Computed values

crystal; system; method; remark; result
amorphous HfO2 film surface with an areal OH density of 6.7/nm²; ethanethiol adsorbed, surface cell area 1.19 nm²; transition-state theory on ωB97M-V//r2SCAN+rVV10; "not checked against measurements; one patch of a glass that a learned potential made"; "Arrhenius Ea for molecular desorption at 250 °C 0.89 eV; log10 of the molecular desorption rate constant in s⁻¹ at 150 °C 6.2; log10 of the molecular desorption rate constant in s⁻¹ at 250 °C 8.3; log10 of the molecular desorption rate constant in s⁻¹ at 350 °C 9.7; log10 of the molecular desorption rate constant in s⁻¹ at 450 °C 10.6"
β-Si3N4(0001) surface with OH and NH densities of 6.0 and 6.0 nm⁻², respectively; tetrakis(dimethylamido)molybdenum adsorbed, surface cell area 1.50 nm²; transition-state theory on rev-vdW-DF2//r2SCAN+rVV10; "not checked against measurements; the slab has a lower form"; "Arrhenius Ea for molecular desorption at 250 °C 0.73 eV; log10 of the molecular desorption rate constant in s⁻¹ at 150 °C 9.2; log10 of the molecular desorption rate constant in s⁻¹ at 250 °C 10.8; log10 of the molecular desorption rate constant in s⁻¹ at 350 °C 11.9; log10 of the molecular desorption rate constant in s⁻¹ at 450 °C 12.7"
amorphous SiO2 with 4.1 OH per nm²; "HfCl4 adsorbed on a full inhibitor layer of 1,2,4-triazole (bound by triazole + OH* → C2H2N3* + H2O; 3.4 per nm²), 1.45 nm² cell"; transition-state theory on optB88-vdW//r2SCAN+rVV10; "not checked against measurements; one patch of a glass that a learned potential made; the slab has a lower form; with estimated vibrations"; "Arrhenius Ea for molecular desorption at 250 °C 1.55 eV; log10 of the molecular desorption rate constant in s⁻¹ at 150 °C -0.5; log10 of the molecular desorption rate constant in s⁻¹ at 250 °C 3.0; log10 of the molecular desorption rate constant in s⁻¹ at 350 °C 5.4"
amorphous TiO2 with 4.1 OH per nm²; "H2O adsorbed on a full inhibitor layer of butylphosphonic acid (bound by BuPO3H2 + OH* → PC4H10O3* + H2O; 3.4 per nm²), 1.46 nm² cell"; transition-state theory on r2SCAN+rVV10; "this method missed its lab check on layers' densities and losses; one patch of a glass that a learned potential made"; "Arrhenius Ea for molecular desorption at 250 °C 0.59 eV; base-10 logarithm of the Arrhenius A factor for non-dissociative desorption in s⁻¹ at 250 °C 16.0; log10 of the molecular desorption rate constant in s⁻¹ at 150 °C 8.9; log10 of the molecular desorption rate constant in s⁻¹ at 250 °C 10.3; log10 of the molecular desorption rate constant in s⁻¹ at 350 °C 11.2; log10 of the molecular desorption rate constant in s⁻¹ at 450 °C 11.8"
Mo(110) (clean surface); "MoCl5 adsorbed on a full inhibitor layer of diethyl disulfide (bound by Et2S2 → 2 C2H5S*; 2.6 per nm²), surface cell area 1.54 nm²"; transition-state theory on r2SCAN+rVV10; "not checked against measurements; the adsorbed precursor is ionized, so this holds only at about one per cell; with estimated vibrations"; "Arrhenius Ea for molecular desorption at 400 °C 2.33 eV; base-10 logarithm of the Arrhenius A factor for non-dissociative desorption in s⁻¹ at 400 °C 16.8; log10 of the molecular desorption rate constant in s⁻¹ at 250 °C -5.6; log10 of the molecular desorption rate constant in s⁻¹ at 400 °C -0.6; log10 of the molecular desorption rate constant in s⁻¹ at 550 °C 2.6"
H-terminated Si(110) (one H per top-layer Si atom); aniline adsorbed, surface cell area 1.25 nm²; transition-state theory on optB88-vdW//r2SCAN+rVV10; not checked against measurements; "Arrhenius Ea for molecular desorption at 250 °C 0.50 eV; log10 of the molecular desorption rate constant in s⁻¹ at 150 °C 10.5; log10 of the molecular desorption rate constant in s⁻¹ at 250 °C 11.6; log10 of the molecular desorption rate constant in s⁻¹ at 350 °C 12.4; log10 of the molecular desorption rate constant in s⁻¹ at 450 °C 12.9"
amorphous Al2O3 film surface with an areal OH density of 7.2/nm²; "bis(cyclopentadienyl)dihydridomolybdenum adsorbed on a full inhibitor layer of bis(dimethylamino)dimethylsilane (bound by SiMe2(NMe2)2 + H* → SiC4H12N* + C2H7N; 1.8 per nm²), surface cell area 1.11 nm²"; transition-state theory on HSE06-D3(BJ)//r2SCAN+rVV10; "not checked against measurements; one patch of a glass that a learned potential made; the slab has a lower form; with estimated vibrations"; "Arrhenius Ea for molecular desorption at 250 °C 0.53 eV; log10 of the molecular desorption rate constant in s⁻¹ at 150 °C 10.7; log10 of the molecular desorption rate constant in s⁻¹ at 250 °C 12.0; log10 of the molecular desorption rate constant in s⁻¹ at 350 °C 12.8"
bare W(110); "MoCl5 adsorbed on a full inhibitor layer of p-toluidine (bound by toluidine → C7H8N* + ½ H2; 2.0 per nm²), 1.48 nm² cell"; transition-state theory on r2SCAN+rVV10; "not checked against measurements; each molecule is taken to wait as the bound ion; the adsorbed precursor is ionized, so this holds only at about one per cell; with estimated vibrations"; "Arrhenius Ea for molecular desorption at 400 °C 2.96 eV; base-10 logarithm of the Arrhenius A factor for non-dissociative desorption in s⁻¹ at 400 °C 16.8; log10 of the molecular desorption rate constant in s⁻¹ at 250 °C -11.7; log10 of the molecular desorption rate constant in s⁻¹ at 400 °C -5.3; log10 of the molecular desorption rate constant in s⁻¹ at 550 °C -1.3"
bare Cu(111); "(cyclopentadienyl)tris(dimethylamido)hafnium adsorbed on a full inhibitor layer of 3-hexyne (bound by hexyne → C6H9* + ½ H2; 2.7 per nm²), less one molecule per cell,, 1.48 nm² cell"; transition-state theory on r2SCAN+rVV10; "not checked against measurements; with estimated vibrations"; "Arrhenius Ea for molecular desorption at 250 °C 0.88 eV; base-10 logarithm of the Arrhenius A factor for non-dissociative desorption in s⁻¹ at 250 °C 19.1; log10 of the molecular desorption rate constant in s⁻¹ at 150 °C 8.6; log10 of the molecular desorption rate constant in s⁻¹ at 250 °C 10.6; log10 of the molecular desorption rate constant in s⁻¹ at 350 °C 11.9"
m-ZrO2(-111) hydroxylated with 4.5 bridging OH nm⁻²; "HfCl4 adsorbed on a full inhibitor layer of butanal (bound by butanal + H* → C4H9O*; 3.0 per nm²), surface cell area 1.33 nm²"; transition-state theory on ωB97M-V//r2SCAN+rVV10; "not checked against measurements; with estimated vibrations"; "Arrhenius Ea for molecular desorption at 250 °C 1.81 eV; log10 of the molecular desorption rate constant in s⁻¹ at 150 °C -3.3; log10 of the molecular desorption rate constant in s⁻¹ at 250 °C 0.9; log10 of the molecular desorption rate constant in s⁻¹ at 350 °C 3.7"
Ru(0001) (clean surface); "AlCl3 adsorbed on a full inhibitor layer of butanethiol (bound by BuSH → C4H9S* + ½ H2; 5.7 per nm²), less one molecule per cell,, surface cell area 1.57 nm²"; transition-state theory on optB88-vdW//r2SCAN+rVV10; "not checked against measurements; with estimated vibrations"; "Arrhenius Ea for molecular desorption at 250 °C 2.07 eV; log10 of the molecular desorption rate constant in s⁻¹ at 150 °C -7.6; log10 of the molecular desorption rate constant in s⁻¹ at 250 °C -2.9; log10 of the molecular desorption rate constant in s⁻¹ at 350 °C 0.3"
GaN(0001) fully covered by OH and H2O in a 3:1 ratio, one per top Ga site; aniline adsorbed, surface cell area 1.05 nm²; transition-state theory on HSE06-D3(BJ)//r2SCAN+rVV10; "not checked against measurements; the polar slab has an unscreened field; the slab has a lower form"; "Arrhenius Ea for molecular desorption at 250 °C 0.66 eV; log10 of the molecular desorption rate constant in s⁻¹ at 150 °C 9.6; log10 of the molecular desorption rate constant in s⁻¹ at 250 °C 11.1; log10 of the molecular desorption rate constant in s⁻¹ at 350 °C 12.1; log10 of the molecular desorption rate constant in s⁻¹ at 450 °C 12.8"
amorphous Ta2O5 film surface with an areal OH density of 4.7/nm²; "MoO2Cl2 adsorbed on a full inhibitor layer of ethanol (bound by EtOH + OH* → C2H5O* + H2O; 4.7 per nm²), surface cell area 1.27 nm²"; transition-state theory on HSE06-D3(BJ)//r2SCAN+rVV10; "not checked against measurements; one patch of a glass that a learned potential made; the slab has a lower form; with estimated vibrations"; "Arrhenius Ea for molecular desorption at 400 °C 0.91 eV; log10 of the molecular desorption rate constant in s⁻¹ at 250 °C 10.1; log10 of the molecular desorption rate constant in s⁻¹ at 400 °C 12.0"
a-MoO3 with 4.1 OH/nm² (Mo native oxide model); "tetrakis(dimethylamido)hafnium adsorbed on a full inhibitor layer of aniline (bound by aniline + OH* → C6H6N* + H2O; 2.7 per nm²), less one molecule per cell,, surface cell area 1.46 nm²"; transition-state theory on optB88-vdW//r2SCAN+rVV10; "not checked against measurements; one patch of a glass that a learned potential made; with estimated vibrations"; "Arrhenius Ea for molecular desorption at 250 °C 1.81 eV; log10 of the molecular desorption rate constant in s⁻¹ at 150 °C -1.2; log10 of the molecular desorption rate constant in s⁻¹ at 250 °C 2.9; log10 of the molecular desorption rate constant in s⁻¹ at 350 °C 5.7"
Co(0001) (clean surface); "HfCl4 adsorbed on a full inhibitor layer of aniline (bound by aniline → C6H6N* + ½ H2; 2.0 per nm²), less one molecule per cell,, surface cell area 1.47 nm²"; transition-state theory on r2SCAN+rVV10; "not checked against measurements; with estimated vibrations"; "Arrhenius Ea for molecular desorption at 250 °C 2.47 eV; base-10 logarithm of the Arrhenius A factor for non-dissociative desorption in s⁻¹ at 250 °C 17.5; log10 of the molecular desorption rate constant in s⁻¹ at 150 °C -12.0; log10 of the molecular desorption rate constant in s⁻¹ at 250 °C -6.3; log10 of the molecular desorption rate constant in s⁻¹ at 350 °C -2.5"
TiN(111), with a full layer of O in the places of the next N, and H on one O in three; acetylacetone (enol) adsorbed, 0.93 nm² cell; transition-state theory on r2SCAN+rVV10; not checked against measurements; "Arrhenius Ea for molecular desorption at 250 °C 0.96 eV; base-10 logarithm of the Arrhenius A factor for non-dissociative desorption in s⁻¹ at 250 °C 18.1; log10 of the molecular desorption rate constant in s⁻¹ at 150 °C 6.6; log10 of the molecular desorption rate constant in s⁻¹ at 250 °C 8.8; log10 of the molecular desorption rate constant in s⁻¹ at 350 °C 10.3; log10 of the molecular desorption rate constant in s⁻¹ at 450 °C 11.3"
bare cubic TaN(100), distorted; Mo(CO)6 adsorbed, surface cell area 1.54 nm²; transition-state theory on r2SCAN+rVV10; "not checked against measurements; a structure isn't fully relaxed; the ideal slab's distortion is peculiar to this cell"; "Arrhenius Ea for molecular desorption at 250 °C 3.64 eV; base-10 logarithm of the Arrhenius A factor for non-dissociative desorption in s⁻¹ at 250 °C 22.0; log10 of the molecular desorption rate constant in s⁻¹ at 150 °C -21.4; log10 of the molecular desorption rate constant in s⁻¹ at 250 °C -13.1; log10 of the molecular desorption rate constant in s⁻¹ at 350 °C -7.5; log10 of the molecular desorption rate constant in s⁻¹ at 450 °C -3.5"
AlN(0001) fully covered by NH2 and NH3 in a 3:1 ratio, one per top Al site; MoF6 adsorbed, surface cell area 1.00 nm²; transition-state theory on rev-vdW-DF2//r2SCAN+rVV10; "not checked against measurements; includes a surface proton's move; the polar slab has an unscreened field"; "Arrhenius Ea for molecular desorption at 250 °C 1.05 eV; log10 of the molecular desorption rate constant in s⁻¹ at 150 °C 6.8; log10 of the molecular desorption rate constant in s⁻¹ at 250 °C 9.2; log10 of the molecular desorption rate constant in s⁻¹ at 350 °C 10.8; log10 of the molecular desorption rate constant in s⁻¹ at 450 °C 12.0"